DFT results

Compound & Symmetry & Case & Theory & Remark & Result & expt. \\
\hline
MoLi₂OF₅ & Cm & - & WC & - & highest spin moment of any atom 0.569 μ_B & - \\
MoWSn₂Se₈ & P3m1 & - & DFT (LDA) & doubtful: it includes the strain energy of another functional's geometry & E_form -0.26 eV atom⁻¹ & - \\
Ge₃CO₈ & C2 & - & DFT (PBEsol) & doubtful & harmonic mean of the directional hole effective masses 5.099 mₑ & - \\
NiRuBaO₆ & P312 & - & DFT (r2SCAN) & - & frequency of the lowest Γ-point optical mode (negative values denote imaginary frequencies) 89.59 1/cm & - \\
GePb₅C₂ & R3m & - & optPBE-vdW & - & average volume per atom 26.7 Å^3/atom & - \\
SnO & Pmn2₁ & (001) plane strained biaxially by +2% & HSE06+BSE & - & index of refraction n at a wavelength of 589 nm accounting for electron-hole attraction 3.065 & unstrained SnO (P4/nmm): refractive index 2.78 (at 589 nm) \\
MoTa₄VC₆ & P3̄m1 & - & DFT (PBEsol) & - & stiffness matrix element C33 560.0 GPa; stiffness matrix element C44 262.2 GPa; ν_H 0.234; polycrystalline longitudinal sound velocity 7.113 km/s; v_t (polycrystal) 4.190 km/s; elastic Debye temperature θ_D 631.9 K & - \\
GaRhHfMg & F4̄3m & - & N12-SX & - & theoretical band gap 0.00 eV & - \\
MgCd2S3 & I-4m2 & - & DFT (PBEsol) & without LO-TO splitting & maximum zone-center phonon frequency (no LO-TO splitting) 347 1/cm & - \\
NaAgS & Cmme & - & DD-RSH-CAM & - & theoretical band gap 3.88 eV & - \\
KGeF₃ & P2₁/m & - & SevenNet-l3i5+D3(BJ) (machine-learned potential) & - & E_form -2.55 eV atom⁻¹ & - \\
AgCdZr₆ & Pm3̄ & - & DFT (LDA) & - & average volume per atom 20.3 Å^3/atom & - \\